According to r2SCAN, RbK2InCl4 (P2/m) has a cell length a of 7.800 Å, a unit-cell parameter b of 4.513 Å, a c-axis length of 7.882 Å, a mass per unit volume of 2.664 g cm⁻³, a ⟨dNN⟩ of 3.167 Å and a lattice parameter β (conventional cell) of 109.2 °.

At the PBEsol level, La2Pt2Zn (C2/m) shows a cell length a of 7.260 Å, a unit-cell parameter b of 8.579 Å, a c-axis length of 4.513 Å, a mass per unit volume of 11.06 g cm⁻³, a ⟨dNN⟩ of 2.803 Å and a mean Pt–neighbor distance (10 nearest neighbors) of 2.958 Å.

At the r2SCAN level, Ba2Sr3Pt (C2/m) shows a cell length a of 7.482 Å, a unit-cell parameter b of 22.65 Å, a c-axis length of 4.491 Å, a mass per unit volume of 3.996 g cm⁻³, a ⟨dNN⟩ of 3.483 Å and a mean Pt–neighbor distance (6 nearest neighbors) of 3.008 Å.

According to r2SCAN, ZnHgTe2 (P3m1) (+3% equibiaxial strain in (11-20)) has a cell length a of 4.543 Å, a c-axis length of 15.24 Å, a mass per unit volume of 6.534 g cm⁻³, a ⟨dNN⟩ of 2.756 Å, a minimum first-shell distance around Hg of 2.839 Å and a longest Hg bond length in the first coordination shell of 2.874 Å.

According to r2SCAN, Cd2SnPbGe2P2As2 (P1) (+1.6% equibiaxial strain in (100)) has a cell length a of 6.346 Å, a unit-cell parameter b of 6.655 Å, a c-axis length of 6.758 Å, a mass per unit volume of 6.027 g cm⁻³, a ⟨dNN⟩ of 2.537 Å and a minimum first-shell distance around P of 2.424 Å.

According to r2SCAN, InAlN2 (Pmc21) has a cell length a of 3.294 Å, a unit-cell parameter b of 5.773 Å, a c-axis length of 5.374 Å, a mass per unit volume of 5.519 g cm⁻³, a ⟨dNN⟩ of 1.956 Å and a minimum first-shell distance around In of 2.134 Å.

According to r2SCAN+D3(BJ), CdSbO2F (P21/m) (-0.5% equibiaxial strain in (100)) has a cell length a of 5.308 Å, a unit-cell parameter b of 3.923 Å, a c-axis length of 7.377 Å, a mass per unit volume of 6.211 g cm⁻³, a ⟨dNN⟩ of 2.055 Å and a minimum first-shell distance around O of 1.956 Å.

At the r2SCAN level, Li2AgBiBr6 (R3) (+2% equibiaxial strain in (0001)) shows a cell length a of 7.176 Å, a c-axis length of 18.94 Å, a mass per unit volume of 4.778 g cm⁻³, a ⟨dNN⟩ of 2.756 Å, a minimum first-shell distance around Li of 2.679 Å and a longest Li bond length in the first coordination shell of 2.985 Å.